Calculated properties

| Compound | Space group | System | Functional | Result |
|---|---|---|---|---|
| Mg2ScTa | Pmm2 | under biaxial strain of +2.4% in the (001) plane | PBEsol | lattice parameter a 2.971 Å; length of lattice vector b 5.402 Å; unit-cell edge length c 5.154 Å; ρ_calc 5.510 g/cm^3; avg. NN distance rNN 2.932 Å; smallest first-neighbour distance of scandium 2.959 Å |
| FePtNi6 | P4/mmm | - | PBE | lattice parameter a 3.606 Å; unit-cell edge length c 7.176 Å; ρ_calc 10.73 g/cm^3; avg. NN distance rNN 2.505 Å |